gaseous MoCl5(hmds)⁻, doublet, anion of: (bis(trimethylsilyl)amido)pentachloromolybdenum; ωB97X-D3(BJ); shortest Mo-Cl distance (center to ligand) 2.329 Å; longest Mo-Cl distance (center to ligand) 2.419 Å; Mo-N distance 1.895 Å; smallest Cl-Mo-Cl angle 83 degrees; largest Cl-Mo-Cl angle 174 degrees; smallest Cl-Mo-N angle 86 degrees